First-principles data

NO-adsorbed α-cristobalite SiO$_2$ (101) surface, 4.9 single silanol groups/nm², coverage 0.61 per nm², intact / HSE06-D3//r²SCAN+rVV10 (remark: the same calculation in r2SCAN+rVV10 missed its lab check) / adsorption energy, negative when adsorption is favourable: -0.19 eV
H$_2$O on clean Ti(0001), coverage 0.84 per nm², intact / rev-vdW-DF2 (remark: the same calculation in r2SCAN+rVV10 missed its lab check; the program warned about an electronic state; at best metastable, as a reacted form is lower in r2SCAN+rVV10) / adsorption energy, negative when adsorption is favourable: -0.92 eV